Calculated properties

r²SCAN+rVV10 with HSE06 band edges predicts that Si3N4(10−10) (β-silicon nitride type) with an Ag(111) overlayer has an n-type SBH of 3.97 eV.
r²SCAN+rVV10 with HSE06 band edges gives InSbS3(001) contacted by TiSb2(110) (remark: this method failed a lab check: a barrier's change between two metals on one substrate) an n-type SBH of 0.57 eV and a p-type SBH of 1.58 eV.
r²SCAN+rVV10 with HSE06 band edges gives AgCuS(010) contacted by SrPd2(100) (remark: this method failed a lab check: a barrier's change between two metals on one substrate) an n-type SBH of 0.42 eV and a p-type SBH of 0.71 eV.
r²SCAN+rVV10 with HSE06 band edges predicts that La2O2Te(102) contacted by ZrSiSe(001) (remark: this method failed a lab check: a barrier's change between two metals on one substrate) has an n-type SBH of 2.59 eV and a p-type SBH of 0.03 eV.